DFT results

| formula | symmetry | system | method | remark | result |
|---|---|---|---|---|---|
| FeRhNi₂ | P4/mmm, no. 123 | neutral antisite nickel on the iron sublattice, 32 atoms per supercell, pure elements as reference | DFT (r2SCAN) | - | defect formation enthalpy ΔHf 0.84 eV |
| SrAg₃Ga₉ | P1̄, no. 2 | neutral vacancy on the gallium sublattice (site 5 of 5), 26 atoms per supercell, pure elements as reference | hybrid DFT (HSE06) | doubtful: it includes the strain energy of another functional's geometry | defect formation enthalpy ΔHf 0.32 eV |
| NbWIr₆ | P6̄m2, no. 187 | substitutional manganese on the tungsten site, substituted fraction x = 1/6 | DFT (PBEsol) | - | substitution energy E_sub 1.12 eV |
| MgZrPdCu | F4̄3m, no. 216 | neutral antisite palladium on the magnesium sublattice, 32 atoms per supercell, pure elements as reference | hybrid DFT (HSE06) | doubtful: it includes the strain energy of another functional's geometry | defect formation enthalpy ΔHf -0.07 eV |
| Hf₃Ru₄In | C2/m, no. 12 | - | r²SCAN+SOC | - | DOS near EF (about ±0.4 eV) 0.466 states/eV per atom |
| La₃TiAl₂O₉ | Cmmm, no. 65 | - | hybrid DFT (HSE06) | - | DOS near EF (about ±0.4 eV) 0.067 states/eV per atom; DOS spin polarization near EF 83.00 %; maximum local spin moment 0.630 μ_B |
| In₂AlN₃ | I4̄m2, no. 119 | (1 0 0) surface, 8.4 Å thin film | hybrid DFT (HSE06) | - | theoretical Eg (direct) 1.573 eV |
| Ti₆SnSb₂ | P6̄2m, no. 189 | (101̄0) surface, 12.4 Å thin film | DFT (PBEsol) | - | workfunction 3.94 eV |